Calculated properties

K₂Co(H₂P₂O₇)₂·2H₂O (No. 2); r2SCAN+U; magnetic moment per atom 0.10 μB/atom
NaAg2 (Fd-3m); r2SCAN; free-carrier plasma frequency 6.1 eV; rms electron speed at E_F 1.04 ×10⁶ m/s; spin-summed density of states at the Fermi energy 0.27 per eV per atom; electron-phonon interaction constant λ_el-ph 0.21; transport electron-phonon coupling constant 0.19; median phonon energy weighted by α_tr²F(ω)/ω 9.2 meV